Calculated properties

Compound	Space group	System	Functional	Remark	Result
H at an interstitial site in amorphous In-Zn oxide (In:Zn = 2:1 at. ratio)	-	168-atom cell, configuration 8	HSE06 + transition-state theory with r2SCAN prefactors	a learned potential made the glass; the activation energy is too high, to judge by measurements; corrected for the glass's own relaxation	lg(D / cm² s⁻¹) at 100 °C for q = +1 -16.9; lg(D / cm² s⁻¹) at 200 °C for q = +1 -13.5; lg(D / cm² s⁻¹) at 300 °C for q = +1 -11.4; lg(D / cm² s⁻¹) at 400 °C for q = +1 -9.8
bond scission in SiH3CH3* to give CH3* and SiH3* on Si-terminated NiSi2(111) with a pre-existing Cl adlayer of 9.5 atoms per nm²	-	surface cell area 1.15 nm²	harmonic transition-state theory on RPBE//rev-vdW-DF2	the surface itself rearranges; the layer rearranges into a higher form than its reference, and a lower one may exist; the barrier may be too high, as the path starts above the reactants' lowest state	log10 of the reverse reaction rate per site in s⁻¹ at unit coverages and 300 °C -1.9
SiH3SiHSiH3 adsorbed on Si-terminated PtSi(011) (axes b < a < c) precovered with 3.8 CH2CHCH2 per nm²	-	surface cell area 1.58 nm²	rev-vdW-DF2	this method missed its lab check on clean surfaces	reaction energy of formation from gaseous SiH4 and gaseous H2 -0.56 eV; ΔE_ads relative to the clean surface (positive = weaker adsorption) 0.60 eV
zirconium monocarbide (ZrC)	Fm-3m, cubic	tensile loading in the [100] direction, uniaxial stress state	RPBE	past the first instability in r2SCAN	Cauchy stress at 25% tensile strain 26.9 GPa
missing O atom near the interface of amorphous La2O3 with amorphous SiO2	-	at a depth of 1.6 Å in amorphous SiO2 from interface 1, 2-fold coordinated by Si	TASK	one site in one model; a metastable level in HSE06; the defect moves or rebonds away from this site; a nearby site is lower; a lower state of another sort isn't counted; not converged with the cell's size; the same calculation in HSE06 missed its lab check	Fermi level above the amorphous La2O3 VBM at which charge states +2 and +1 have equal formation energy 4.47 eV
amorphous indium gallium zinc oxide with an atomic ratio of In:Ga:Zn = 1:3:6	-	O atom (bonded to 1 In, 1 Ga and 2 Zn; 3.46 Å from the defect) at an O vacancy with one H 4.0 Å away (charge -1; as H on metal; the missing O was bonded to 2 Ga and 2 Zn; the metals nearest to the vacant site are Ga at 1.3 Å, Zn at 1.8 Å, Zn at 2.0 Å, Zn at 3.1 Å and Ga at 3.6 Å)	LAK on r2SCAN geometries	such values missed their lab check; a learned potential made the glass; metals trap two of the electrons, and in HSE06 such forms are almost never as stable as charge +1; includes a lasting rearrangement of the glass; the sign means little, as η is near 1	electric quadrupole coupling constant C_Q of the O-17 nucleus 1.06 MHz
gallium zinc oxide (amorphous, 2 Ga per 1 Zn)	-	O atom (neighbours Ga at 1.85 Å (which has 4 O), Ga at 1.92 Å (4 O), Zn at 1.95 Å (3 O); 1.98 Å from the defect) at an O vacancy (charge +2; the missing O was bonded to 2 Ga and 1 Zn; nearest metals Ga at 2.3 Å, Zn at 2.3 Å, Ga at 2.4 Å, Ga at 3.1 Å and Ga at 3.4 Å), 1 eV smearing, energy calibration from the experimental ZnO peak position	r2SCAN with half a core hole	not checked against measurements; a learned potential made the glass	oxygen K-edge photoabsorption cross section at peak 1 of 4 1.13 Mb; σ_peak (O K-edge, 2nd of 4 peaks) 1.23 Mb; O K-edge NEXAFS cross section at the 3rd of 4 maxima 0.78 Mb; O K-edge XAS intensity at the top of peak 4 of 4 (as a cross section) 0.52 Mb
first activated complex in the wet oxidation of the Si-Si bond of silicon cluster SiH(SiH3)2-SiH3 by H2O2 in aqueous solution	-	6 further explicit waters, etchant at 1 mol/L, multistep oxidation; at this point: Si-O forms and 2 H transfers	ωB97M-V/SMD//B3LYP-D4	-	Wiberg bond index of the Si–Si bond to the leaving group 0.95; partial charge on the central Si from IAO population analysis -0.02 e; IAO charge q(Si) of the leaving atom 0.52 e
terbium-doped Hf0.5Zr0.5O2 in the polar Pca2_1 phase, Tb on 12.5% of cation sites with compensating V_O on 3.12% of O sites	-	fully relaxed, one Hf14Zr14Tb4O62 SQS, uniform shift-across (SA) switching path through Pbcm, O passing through the cation planes	r2SCAN+rVV10	this method missed its lab check; real films switch at far lower fields	homogeneous-switching coercive field from the path's steepest slope, forward 20.8 MV/cm; intrinsic coercive field from the maximum slope of the switching path, backward 28.9 MV/cm
monoclinic zirconium dioxide	-	calcium–tantalum complex (Ca_Zr–Ta_Zr), charge -2, spin 1/2, about C1 symmetry, nucleus: Zr with 7 O at 1.98 to 2.34 Å, 3.9 Å from the atom with the most spin	HSE06 hybrid DFT	not checked against measurements	quadrupolar coupling constant of ⁹¹Zr -33.5 MHz; asymmetry parameter of the electric-field-gradient (EFG) tensor 0.37
Ru(cymene)(tmm) adsorbed on Ru(0001) precovered with 3.8 NH per nm²	-	1.59 nm² cell, cymene: p-cymene, tmm: trimethylenemethane	RPBE//rev-vdW-DF2	the same calculation in rev-vdW-DF2 missed its lab check on clean surfaces	binding energy to the surface (negative if bound) 1.99 eV; ΔE_ads relative to the clean surface (positive = weaker adsorption) 0.95 eV
uncovered (111) face of platinum	-	surface Pt atom (bonded to 9 Pt, and to Ti of the adsorbate; level with the adsorbate-free surface's top heavy atom; one of 2 alike) beside the adsorbed product of the step TiCl3* → TiCl2* + Cl* (earlier: TiCl4 dissociates at its bond to Cl), θ = 0.94 nm⁻²	r2SCAN+rVV10	the program warned about the relaxation's electronic state; the product may have lower forms	d_min(Pt–Pt) 2.74 Å; longest Pt–Pt bond 2.85 Å; r(Pt_surf–Ti_ads) 3.08 Å
crystalline Si3Ge (P-4m2) with 7.5×10²⁰ cm⁻³ of Se impurities at 6.25% Ge-site occupancy	-	non-SOC calculation, ordered alloy host at its undoped r2SCAN lattice constants, periodic neutral impurity array	LAK on r2SCAN geometries	not checked against measurements; its carriers are neither clearly free nor bound	theoretical mean energy of the in-gap impurity band above the valence band maximum 0.98 eV; theoretical E_bottom(in-gap impurity band) − E_V 0.64 eV; theoretical E_top − E_VBM for the impurity band in the gap 1.18 eV; in-gap impurity band filling 97 %; Se-projected weight of the in-gap impurity band 13 %; degree of localisation of the in-gap impurity band on the atoms neighbouring Se 36 %
Al0.25Ga0.75N/SiO2 heterostructure formed on the polar surfaces of Al0.25Ga0.75N	-	added F atom (bonded to 1 Al at 1.67 Å; 0.8 Å into the amorphous SiO2 from the interface at the metal face (0001) of Al0.25Ga0.75N) at a Ga dangling bond (backed by three N) with added F (charge 0; at the interface at the metal face (0001) of Al0.25Ga0.75N) in a stack	r2SCAN ΔSCF on HSE06 geometries	atoms' shifts narrowly missed their lab check; one small model of the interface; the passivant doesn't stay bonded at the defect; the defect has rebonded away from its first site	F 1s BE referenced to the Al0.25Ga0.75N VBM (calibrated to a single experimental peak) 682.50 eV
interstitial N at the coincidence interface of B20 CoSi(001) with two sheets of graphene	-	one solute per 0.77 nm² of interface, 4:15 surface-cell match, rotation angle 15°, graphene under 0.8% and -3% in-plane strain	RPBE+D4	the same calculation in r2SCAN missed its lab check; an idealized interface, with no sites tried inside the graphene; the interface was relaxed in a higher electronic state; the host has moments that may be an artifact	per-solute change in Griffith work of fracture with the solute retained on the graphene surface (Rice-Wang theory, negative if embrittling) 4.38 eV
Ge-doped AlP (F-43m, 6.25% of P sites substituted, 1.5×10²¹ cm⁻³)	-	neutral dopants in a periodic supercell, undoped r2SCAN lattice parameters, without SOC	r2SCAN meta-GGA	not checked against measurements; its carriers are neither clearly free nor bound	ΔE of the lowest split CBM level (doped minus undoped) 0.034 eV; unfolded spectral weight of the lowest component of the split conduction band minimum 33 %; doping-induced shift of the second-lowest level of the split conduction band edge 0.095 eV; spectral weight of the second-lowest level of the split conduction band edge 66 %
amorphous HfO2 with 6.7 F per nm², with adsorbed CHF3	-	molecularly adsorbed at 0.84 per nm²	HSE06-D3//r2SCAN+rVV10	not checked against measurements; one small patch, and a learned potential made the glass; the surface is metastable, as it has a lower form	ΔE_ads (negative means binding) -0.54 eV
aqueous conversion of [V(C2H5O7P2)(OH)(H2O)3]⁻ (octahedral, triplet, ligand bound by 2 phosphoryl O, protonated at alcohol O and phosphoryl O) to [V(C2H6O7P2)(OH)2(H2O)2]⁻ (octahedral, triplet, ligand bound by 2 phosphoryl O, protonated at alcohol O and phosphoryl O ×2)	-	balanced by liquid water; ligand, in any protonation state: 1-hydroxyethane-1,1-diphosphonate	LC-ωPBE-D3(BJ)/SMD//B3LYP-D4 with no outer waters	not checked against measurements	standard-state Gibbs free energy change (25 °C) 2.5 kJ mol⁻¹
indium(III) nitride (InN)	-	lanthanum-on-indium substitution, 1 × 10²⁰ neutral defects per cubic centimeter	PBEsol (partly with r2SCAN force constants) + T-matrix and Boltzmann transport	the same calculation in r2SCAN missed its lab check; the host's gap nearly or wholly closes in this functional	average phonon-defect scattering rate at 0.5 THz due to force-constant changes only 0.055 ns⁻¹; average phonon-defect scattering rate at 1 THz due to force-constant changes only 0.91 ns⁻¹; average phonon-defect scattering rate at 1.5 THz due to force-constant changes only 5.9 ns⁻¹; average phonon-defect scattering rate at 2 THz due to force-constant changes only 42 ns⁻¹; average phonon-defect scattering rate at 3 THz due to force-constant changes only 25 ns⁻¹; average phonon-defect scattering rate at 4 THz due to force-constant changes only 8.8 ns⁻¹
germanium (Ge)	-	carbon–sulfur complex (C_Ge–S_Ge), net spin moment: 1 μB for charge +1, 0 μB for charge 0	HISS	from an extrapolated curve; such barriers missed their lab check, and real ones can be far lower	classical barrier for hole capture at charge state 0 (configuration-coordinate diagram) 0.28 eV
Hf0.5Zr0.5O2 in the polar orthorhombic Pca2_1 phase	-	Hf16Zr16O64 SQS supercell, one configuration, matched to the polar phase's (101) plane at -3% biaxial strain, own lowest-energy orientation	HSE06 on r2SCAN+rVV10 geometries	not checked against measurements	highest occupied level relative to that of the polar Pca2_1 film, aligned at the anions 0.00 eV; conduction band minimum relative to that of the polar Pca21 film (aligned at the anions) 0.00 eV
thermal ALD of Ir on Ir(111) using Ir(CH2CHCH2)(CO)3 and N2H4	-	doses: 10 Pa for 2 s then 100 Pa for 10 s, with 5 s purges	a mean-field microkinetic model on rev-vdW-DF2 (worse than guessing on published processes)	this model missed its lab check; the model has no sink for the precursor's carbon, so any that stays limits growth; by-products leave only because the model's crowding weakens their binding; unlimited, CVD-like growth from an endless supply of gas, with solid C favoured	net Ir growth per cycle at 100 °C 2.8 atoms/nm²; net Ir growth per cycle at 300 °C 17 atoms/nm²; net Ir growth per cycle at 400 °C 1300 atoms/nm²
interstitial H near the HfSiO4/Si(001) interface	-	0.1 Å into the Si from interface 2, the lower (001) face of Si against HfSiO4, bonded to 1 O at charge +1, bonded to 1 Si at charge -1	TASK	one site in one model; shallow levels aren't counted; its rebonding leaves an atom further out short of a bond	equilibrium trap charge state with E_F at E_v of Si 1 e; stable charge q with the Fermi energy at the bottom of the Si conduction band -1 e
amorphous indium gallium zinc oxide with an atomic ratio of In:Ga:Zn = 3:1:1	-	O atom (bonded to 3 In; 2.73 Å from the defect) at interstitial H (charge -1; as H on metal; nearest metals In at 1.8 Å, In at 1.9 Å, In at 3.1 Å, In at 3.3 Å and Ga at 3.4 Å)	HSE06 on r2SCAN geometries	such values missed their lab check; a learned potential made the glass; usually not the lowest form at this charge	electric quadrupole coupling constant C_Q of the O-17 nucleus 4.16 MHz